First-principles data

With TASK, we obtain for an O vacancy near the interface of SiO$_{2}$ on the ±c polar faces of 4H-SiC (2.6 Å into a-SiO$_{2}$ from interface 1, SiO$_{2}$/4H-SiC(0001) (Si face), 2 Si neighbors) (remark: one site in one model; a metastable level in HSE06; the carrier is trapped on other atoms nearby; not converged with the cell's size; the same calculation in HSE06 missed its lab check) a +2/+1 trap level above the valence band edge of 4H-SiC of 0.70 eV.